Calculated properties

manganese-doped GaAs (F-43m) with a dopant concentration of 6.9×10²⁰ atoms/cm³ (3.12% of the gallium replaced), periodic array of neutral dopants, at the undoped r2SCAN lattice, site symmetry -43m, no spin-orbit coupling by LAK on r2SCAN geometries (remark: not checked against measurements) => mean energy of the minority-spin Mn d level in the conduction band (above the valence band edge) 2.15 eV, bottom of the minority-spin Mn d level in the conduction band (above the valence band edge) 1.83 eV, top of the minority-spin Mn d level in the conduction band (above the valence band edge) 2.92 eV, filling of the minority-spin Mn d level in the conduction band 0.0 %, share on Mn of the minority-spin Mn d level in the conduction band 52 %